Simulation summary

According to r²SCAN+DMFT at 600 K with a fixed double counting, Fe11VY (Imm2) has a relative change in resistivity for a tenfold reduction in the assumed scattering rate of 7 % and an electronic contribution to the thermal conductivity of the paramagnetic phase at 600 K (DMFT) of 14.8 W m⁻¹ K⁻¹.

According to r²SCAN+DMFT at 600 K with a fixed double counting, Fe2Ge2Ho (I4/mmm) has a relative change in resistivity for a tenfold reduction in the assumed scattering rate of 17 % and an electronic contribution to the thermal conductivity of the paramagnetic phase at 600 K (DMFT) of 8.4 W m⁻¹ K⁻¹.

According to r²SCAN+DMFT at 600 K with a fixed double counting, Al4Fe3Mn (I4/mmm) (double counting: fixed, bands: r2scan, kelvin: 600) has a relative change in resistivity for a tenfold reduction in the assumed scattering rate of 41 %, a paramagnetic-state power factor at 600 K from dynamical mean-field theory of 0.2 μW/(cm K²) and an electronic contribution to the thermal conductivity of the paramagnetic phase at 600 K (DMFT) of 21.2 W m⁻¹ K⁻¹.

According to r²SCAN+DMFT at 600 K with a fixed double counting, Al2Cr3Mn (P4/mmm) (double counting: fixed, bands: r2scan, kelvin: 600) has a relative change in resistivity for a tenfold reduction in the assumed scattering rate of 19 %, a paramagnetic-state power factor at 600 K from dynamical mean-field theory of 0.4 μW/(cm K²) and an electronic contribution to the thermal conductivity of the paramagnetic phase at 600 K (DMFT) of 10.3 W m⁻¹ K⁻¹.

At the r²SCAN+DMFT at 600 K with a fixed double counting level, MnPt2Si (Cmcm) shows a relative change in resistivity for a tenfold reduction in the assumed scattering rate of 12 %, a paramagnetic-state power factor at 600 K from dynamical mean-field theory of 0.9 μW/(cm K²) and a DMFT electronic thermal conductivity κ_e at 600 K of 10.2 W m⁻¹ K⁻¹.

At the r²SCAN+DMFT at 600 K with a fixed double counting level, Co2FeGa (Fm-3m) (double counting: fixed, bands: r2scan, kelvin: 600) shows a relative change in resistivity for a tenfold reduction in the assumed scattering rate of 8 %, a paramagnetic-state power factor at 600 K from dynamical mean-field theory of 1.6 μW/(cm K²) and an electronic contribution to the thermal conductivity of the paramagnetic phase at 600 K (DMFT) of 9.0 W m⁻¹ K⁻¹.

According to r²SCAN+DMFT at 600 K with J = 0.4 eV and a fixed double counting, awaruite (FeNi3) (j: 0.4, double counting: fixed, bands: r2scan, kelvin: 600) has a relative change in resistivity for a tenfold reduction in the assumed scattering rate of 34 % and an electronic contribution to the thermal conductivity of the paramagnetic phase at 600 K (DMFT) of 35.7 W m⁻¹ K⁻¹.

At the r²SCAN+DMFT at 600 K with a fixed double counting level, CoFe4Ge (P4/mmm) shows a relative change in resistivity for a tenfold reduction in the assumed scattering rate of 6 %, a paramagnetic-state power factor at 600 K from dynamical mean-field theory of 0.4 μW/(cm K²) and an electronic contribution to the thermal conductivity of the paramagnetic phase at 600 K (DMFT) of 12.6 W m⁻¹ K⁻¹.

At the r²SCAN+DMFT at 600 K with a fixed double counting level, CoRu3 (Pm-3m) shows a relative change in resistivity for a tenfold reduction in the assumed scattering rate of 87 %.

According to r²SCAN+DMFT at 600 K with a fixed double counting, Co4GaY4 (C2/m) has a relative change in resistivity for a tenfold reduction in the assumed scattering rate of 66 %.

At the r²SCAN+DMFT at 600 K with J = 1 eV and a fixed double counting level, Mn6ScSi6 (P6/mmm) (j: 1.0, double counting: fixed, bands: r2scan, kelvin: 600) shows a relative change in resistivity for a tenfold reduction in the assumed scattering rate of 6 %, a paramagnetic-state power factor at 600 K from dynamical mean-field theory of 0.1 μW/(cm K²) and an electronic contribution to the thermal conductivity of the paramagnetic phase at 600 K (DMFT) of 8.8 W m⁻¹ K⁻¹.

According to r²SCAN+DMFT at 600 K with a fixed double counting, L21 MnNi2Sb has a relative change in resistivity for a tenfold reduction in the assumed scattering rate of 24 %, a paramagnetic-state power factor at 600 K from dynamical mean-field theory of 4.9 μW/(cm K²) and a DMFT electronic thermal conductivity κ_e at 600 K of 12.51 W m⁻¹ K⁻¹.

At the r²SCAN+DMFT at 600 K with a fixed double counting level, CoOs3 (Pmmm) shows a relative change in resistivity for a tenfold reduction in the assumed scattering rate of 77 %.

According to r²SCAN+DMFT at 600 K with a fixed double counting, AlCoFe (P3m1) has a relative change in resistivity for a tenfold reduction in the assumed scattering rate of 4 %, a paramagnetic-state power factor at 600 K from dynamical mean-field theory of 1.0 μW/(cm K²) and a DMFT electronic thermal conductivity κ_e at 600 K of 5.74 W m⁻¹ K⁻¹.

At the r²SCAN+DMFT at 600 K with a fixed double counting level, D03-ordered AlFe3 shows a relative change in resistivity for a tenfold reduction in the assumed scattering rate of 8 %, a paramagnetic-state power factor at 600 K from dynamical mean-field theory of 3.4 μW/(cm K²) and an electronic contribution to the thermal conductivity of the paramagnetic phase at 600 K (DMFT) of 7.0 W m⁻¹ K⁻¹.

At the r²SCAN+DMFT at 600 K with J = 0.3 eV and a fixed double counting level, Fe5Ga2Si (R-3m) (j: 0.3, double counting: fixed, bands: r2scan, kelvin: 600) shows a relative change in resistivity for a tenfold reduction in the assumed scattering rate of 71 %.

At the r²SCAN+DMFT at 600 K with a fixed double counting level, B4Co3Mn (Pm) shows a relative change in resistivity for a tenfold reduction in the assumed scattering rate of 50 %.

At the r²SCAN+DMFT at 600 K with J = 1.1 eV and a fixed double counting level, FeB-type BMn (j: 1.1, double counting: fixed, bands: r2scan, kelvin: 600) shows a relative change in resistivity for a tenfold reduction in the assumed scattering rate of 2 %, a paramagnetic-state power factor at 600 K from dynamical mean-field theory of 0.0 μW/(cm K²) and an electronic contribution to the thermal conductivity of the paramagnetic phase at 600 K (DMFT) of 8.7 W m⁻¹ K⁻¹.

According to r²SCAN+DMFT at 600 K with a fixed double counting, GaMn5 (Cmmm) has a relative change in resistivity for a tenfold reduction in the assumed scattering rate of 1 %, a paramagnetic-state power factor at 600 K from dynamical mean-field theory of 0.0 μW/(cm K²) and an electronic contribution to the thermal conductivity of the paramagnetic phase at 600 K (DMFT) of 8.7 W m⁻¹ K⁻¹.

At the r²SCAN+DMFT at 600 K with a fixed double counting level, Cu2MnAl Heusler alloy (Fm-3m) shows a relative change in resistivity for a tenfold reduction in the assumed scattering rate of 2 %, a paramagnetic-state power factor at 600 K from dynamical mean-field theory of 1.4 μW/(cm K²) and an electronic contribution to the thermal conductivity of the paramagnetic phase at 600 K (DMFT) of 10.2 W m⁻¹ K⁻¹.

According to r²SCAN+DMFT at 600 K, cubic SrVO3 (Pm-3m) has a relative change in resistivity for a tenfold reduction in the assumed scattering rate of 73 %.

According to r²SCAN+DMFT at 600 K with a fixed double counting, FeIr (Pm-3m) has a relative change in resistivity for a tenfold reduction in the assumed scattering rate of 19 %, a paramagnetic-state power factor at 600 K from dynamical mean-field theory of 0.0 μW/(cm K²) and an electronic contribution to the thermal conductivity of the paramagnetic phase at 600 K (DMFT) of 24.9 W m⁻¹ K⁻¹.

According to r²SCAN+DMFT at 300 K with a fixed double counting, Co4GaGe3 (R3) (double counting: fixed, bands: r2scan, kelvin: 300) has a relative change in resistivity for a tenfold reduction in the assumed scattering rate of 65 %.

According to r²SCAN+DMFT at 600 K with a fixed double counting, GeMg3Ni2 (Fd-3m) has a relative change in resistivity for a tenfold reduction in the assumed scattering rate of 88 %.